Computed values

formula & symmetry & case & theory & remark & result \\
\hline
amorphous GaZnO_x (Ga/Zn = 2/1) & - & Ga atom (neighbours O at 1.82, 1.83 and 1.94 Å; H at 1.60 Å; nearest metal Zn at 2.79 Å; 1.6 Å from the defect) at an O vacancy holding two H (charge 0; as two H on metals; the missing O was bonded to 2 Ga and 2 Zn; nearest metals Ga at 2.2 Å, Ga at 2.4 Å, Zn at 2.5 Å, Zn at 2.6 Å and Ga at 3.6 Å) & r²SCAN & not checked against measurements; a learned potential made the glass; with the core hole its sign may differ & initial-state chemical shift of the Ga 1s binding energy from its mean in the defect-free film 0.18 eV; initial-state chemical shift of the Ga 1s XPS binding energy from the same atom's defect-free value 0.06 eV \\
Ag atom inserted into amorphous W$_{50}$Si$_{20}$N$_{30}$ & - & relaxed from the largest voids, site-averaged & RPBE on r2SCAN geometries & the same calculation in r2SCAN missed its lab check; a learned potential made the glass; the glass settled further at some sites; other atoms move most in some hops; some hops don't start from their lowest state; single hops understate the barrier to diffusion & lowest single-hop migration barrier 1.65 eV; solution energy at the saddle point of the lowest-barrier hop, relative to bulk Ag 3.35 eV \\
normal Ga-O bond in the near-interface region of HfO$_{2}$ on GaN(0001) & - & 0.0 Å into the GaN from interface 1, the Ga face, (0001), of GaN against HfO2, total charge 0, reaction: among the atoms of Ga-O + H2, a step that breaks O-Hf, O-Hf, Hf-O, Hf-O, Hf-H, Hf-O, O-Hf and H-H and forms O-H, O-Hf, Hf-O, O-Hf, Hf-O, Hf-O, Hf-H and Hf-O & r²SCAN & one path at one site in one model; may include a change elsewhere in the stack; not checked against measurements & IS energy referenced to the separated reactants, neutral site and gas-phase H$_{2}$ 0.98 eV; FS energy referenced to the separated reactants, neutral site and gas-phase H$_{2}$ 0.88 eV \\
rutile titania & P4$_{2}$/mnm & H in an interstitial position paired with an Al-for-Ti substitution, charge state 0 & r²SCAN & such values missed their lab check, which had only other elements & Ti 2p XPS binding energy shift from the pristine host (initial-state approximation, one atom 2.5 Å away from the defect center) -0.06 eV; Ti 2p binding energy shift from the defect-free crystal in the initial-state approximation, for one atom 2.9 Å from the defect centre (lower value of 2 site types at this distance) -0.22 eV; initial-state ΔE$_{B}$(Ti 2p) w.r.t. perfect crystal (one atom at r = 2.9 Å from defect center, higher-valued of 2 site types at this r) -0.11 eV; Ti 2p XPS binding energy shift from the pristine host (initial-state approximation, one atom 3.7 Å away from the defect center) 0.01 eV \\